We ran r²SCAN+D3(BJ)-ATM on hexagonal Ti2IrAl3 (P63/mmc) and found that its average DOS within approximately ±0.4 eV of the Fermi level is 0.591 states/eV per atom, its spin polarisation of the electronic states near the Fermi level is 14.27 % and its largest local spin magnetic moment μ_spin is 1.005 Bohr magnetons.
We ran r²SCAN on the point defect Ga_Al (site 4 of 4) in tetragonal ScHf2Al9 (P4/mmm) (1 of 36 replaced) and found that its average DOS within approximately ±0.4 eV of the Fermi level is 0.346 states/eV per atom.
We ran PBEsol on the neutral point defect Co_Mn in tetragonal MnCo2Sn (P4/mmm) (32-atom simulation cell) and found that its average DOS within approximately ±0.4 eV of the Fermi level is 0.641 states/eV per atom, its spin polarisation of the electronic states near the Fermi level is 2.65 %, its net spin magnetic moment per cell is 40.04 Bohr magnetons and its largest local spin magnetic moment μ_spin is 3.231 Bohr magnetons.
We ran TM on the point defect Ag_Mo in trigonal molybdenum hemicarbide (Mo2C) (P-31m) (1 of 18 replaced) and found that its average DOS within approximately ±0.4 eV of the Fermi level is 0.582 states/eV per atom.
We ran GAM on Hf2Nb2CN3 (P4/mmm) and found that its average DOS within approximately ±0.4 eV of the Fermi level is 0.425 states/eV per atom.
We ran SG4 on Ti substituting for Ru in RuH (Fm-3m) (1 in 16) and found that its average DOS within approximately ±0.4 eV of the Fermi level is 0.566 states/eV per atom.
We ran r²SCAN-L on Hf5Te8 (C2/m) and found that its average DOS within approximately ±0.4 eV of the Fermi level is 0.487 states/eV per atom.
When Mg3Pt3Zn2 (P63/mcm) is calculated with PBEsol, the average DOS within approximately ±0.4 eV of the Fermi level is 0.355 states/eV per atom.
We ran M11-L on trigonal Nb2W2CN3 (P3m1) and found that its average DOS within approximately ±0.4 eV of the Fermi level is 0.277 states/eV per atom.
We ran HSE06 on the point defect Au_Ni in hexagonal Y5NiPb3 (P63/mcm) (1 of 4 replaced) and found that its average DOS within approximately ±0.4 eV of the Fermi level is 0.542 states/eV per atom.
When trigonal CsTlTaCl6 (P3m1) is calculated with PBEsol, the average DOS within approximately ±0.4 eV of the Fermi level is 0.740 states/eV per atom, the G_VRH is 5.80 GPa, the Young's modulus (Voigt–Reuss–Hill average) is 14.83 GPa, the frequency of the highest optical mode at Γ in the computed cell is 339.2 cm^-1, the Poisson's ratio ν_H in the Hill approximation is 0.278 and the v_L (polycrystal) is 1.987 km/s.
We ran WC on a neutral Si-on-Co antisite (5-fold site) in Zr2Co3Si5 (C2/c) (40-atom cell) and found that its average DOS within approximately ±0.4 eV of the Fermi level is 0.367 states/eV per atom, its net spin magnetic moment per cell is 0.002 Bohr magnetons and its largest local spin magnetic moment μ_spin is 0.001 Bohr magnetons.